Computed values

[LAK ΔSCF on r2SCAN geometries] amorphous InGaZnO4 of low density (5.53 g/cm³), O atom (of those within 4 Å) whose 1s level changes most at an O vacancy (charge +2) (remark: not checked against measurements; a learned potential made the glass; some sites include a lasting rearrangement of the glass): scatter (1σ) of the core-level O 1s binding-energy shift (over 32 sites) = 0.59 eV